Computed values

* Ca₂MgMoO₆ (calcium magnesium molybdenum oxide) in No. 14, temperature: 300: r²SCAN+U lattice thermal conductivity in its best direction at 300 K by the Boltzmann equation in r2SCAN+U 5.23 W/(m K), mean lattice thermal conductivity with one isotope of each element at 300 K by the Boltzmann equation in r2SCAN+U 4.85 W/(m K), share of the heat-carrying phonons' scattering that is by four-phonon collisions at 300 K by the Boltzmann equation in r2SCAN+U 7 %, free path beyond which half of the heat is carried at 300 K by the Boltzmann equation in r2SCAN+U 31.0 nm